Computed values

compound, symmetry, method, bulk modulus [GPa]
barium zinc silver nitride Ba2ZnAgN, P4/mmm, SevenNet-0 (machine-learned potential), 40